- aqueous [Ni(C4H5NO4)(H2O)3], octahedral, triplet, ligand bound by 1 amine N and 2 carboxyl O; ligand, in any protonation state: L-aspartate: B3LYP-D4/C-PCM with 12 explicit outer waters average Ni–O(carboxyl) bond length 2.075 Å, mean length of the Ni–N bonds to the ligand's amine donors 2.083 Å, average Ni–Ow bond distance 2.110 Å, number of H-bonds donated by the solute to the outer waters 6, hydrogen-bond number NHB (donor: outer waters, acceptor: solute) 6
- [Ni(C2H3O2)(H2O)5]⁺(aq), octahedral, triplet, ligand bound by 1 carboxyl O; ligand, in any protonation state: acetate: B3LYP-D4/C-PCM with 12 explicit outer waters average Ni–O(carboxyl) bond length 2.090 Å, average Ni–Ow bond distance 2.098 Å, number of H-bonds donated by the solute to the outer waters 9, hydrogen-bond number NHB (donor: outer waters, acceptor: solute) 6
- aqueous [Ni(C2O4)2(H2O)2]²⁻, octahedral, triplet, ligand bound by 4 carboxyl O; ligand, in any protonation state: oxalate: B3LYP-D4/C-PCM with 12 explicit outer waters average Ni–O(carboxyl) bond length 2.067 Å, average Ni–Ow bond distance 2.097 Å, number of H-bonds donated by the solute to the outer waters 3, hydrogen-bond number NHB (donor: outer waters, acceptor: solute) 9